With DFT-PBE, we obtain for GeSi₃O₈ (P2/m) (+1% (001) biaxial strain) a calculated minimum direct energy gap of 3.332 eV.
Calculations on Pb2SeSO6 (Pm) (+2% biaxial strain in the (010) plane, other dimensions held) with HSE06@PBE yield a calculated minimum direct energy gap of 4.082 eV.
Calculations on Y₂Sc₂InN₅ (I4/mmm) (-0.8% (001) biaxial strain) with DFT-PBE yield a calculated minimum direct energy gap of 0.247 eV.
Calculations on CdB₂HfO₆ (R3̄) (external pressure of 6 GPa) with DFT-HSE06 yield a calculated minimum direct energy gap of 6.724 eV.